SnSe2, freestanding sheet
functional: HSE03
ionisation energy: 6.49 eV

TlGaSSe, sheet
functional: HSEsol
remark: doubtful
ionisation energy: 6.13 eV

HfZrSe4, sheet
functional: LDA
ionisation energy: 5.61 eV

TiSn2Se6, freestanding sheet
functional: LAK
remark: doubtful: the result may owe much to the strain of another method's geometry
ionisation energy: 5.88 eV

WSSe, sheet
functional: PBEsol
remark: doubtful
ionisation energy: 5.55 eV

HfSSe, freestanding sheet, +0.8% uniaxial strain along a shortest lattice vector
functional: PBEsol
remark: doubtful
ionisation energy: 5.67 eV

ZrSSe, freestanding sheet, on the lattice of SnSSe
functional: LDA
ionisation energy: 6.09 eV

Ge2AsP, sheet
functional: HSE06
remark: doubtful
ionisation energy: 5.76 eV